DFT results

Crystal & Space group & measured & Functional & Result \\
\hline
SrSeO$_{3}$ & P2$_{1}$/m & - & r2SCAN+rVV10 & calculated bandgap energy 4.17 eV \\
YbCoIn$_{5}$ & P4/mmm & - & DFT-PBEsol & resistivity anisotropy ρ$_{max}$/ρ$_{min}$ 1.59; electron-phonon resistivity at 300 K along the direction of highest conductivity 11.33 uOhm cm; 300 K nanowire resistivity for a square cross section 8 nm on a side 25.9 uOhm cm; τ$_{Drude}$(300 K) 23.4 fs; plasma frequency (PBEsol) 4.03 eV; ρ$_{ph}$(77 K) from Ziman's resistivity formula 2.46 uOhm cm \\
Sr$_{3}$GaN$_{3}$ & P6$_{3}$/m & density 4.616 g/cm³ (hexagonal, 235 K, calculated from X-ray cell) & DFT-r2SCAN & density ρ 4.64 g cm⁻³; E$_{compound}$ − E$_{competing}$ phases -30 meV atom⁻¹; E$_{coh}$ 4.03 eV/atom \\
BaPtAs & P6$_{3}$/mmc & - & DFT-PBEsol & 300 K nanowire resistivity for a square cross section 8 nm on a side 58.1 uOhm cm \\
Tl$_{3}$(BH$_{4}$)Cl$_{2}$ & Amm2 & - & vdW-DF-cx & ΔE$_{f}$ -0.43 eV/atom \\
GeO2 & P41212 & GeO2 (rutile, P42/mnm): band gap 4.68 eV & r2SCAN+rVV10 & calculated bandgap energy 4.12 eV \\
Sc$_{2}$PtGa$_{3}$ & P3m1 & - & PBEsol, quasi-harmonic to first order & average α$_{L}$ (PBEsol, 300–1000 K) 11.8 ×10⁻⁶ K⁻¹; α$_{L}$ (directional mean, 300 K, PBEsol) 11.2 ×10⁻⁶ K⁻¹; average Grüneisen parameter at 300 K (PBEsol) 1.29 \\
AcOBr & P4/nmm & - & DFT-PBEsol & ΔE$_{f}$ -3.03 eV/atom \\